Simulation summary

r2SCAN run on bixbyite diindium trioxide (Ia-3), complex formed by a molybdenum-for-indium substitution and an aluminum-for-indium substitution, charge +3, on the In site with 6 O at 2.18 Å and the In site with 6 O at 2.13 to 2.23 Å (remark: such values missed their lab check, which had only other elements) finished: initial-state In 3d core-level shift ΔE_B with respect to the perfect crystal for the atom at 2.8 Å from the defect centre = 1.17 eV, initial-state In 3d core-level shift ΔE_B with respect to the perfect crystal for the atom at 3.8 Å from the defect centre = 0.85 eV, initial-state In 3d core-level shift ΔE_B with respect to the perfect crystal for the atom at 4.0 Å from the defect centre = 1.19 eV, initial-state In 3d core-level shift ΔE_B with respect to the perfect crystal for the atom at 4.4 Å from the defect centre = 0.73 eV, initial-state In 3d core-level shift ΔE_B with respect to the perfect crystal for the atom at 4.6 Å from the defect centre = 0.75 eV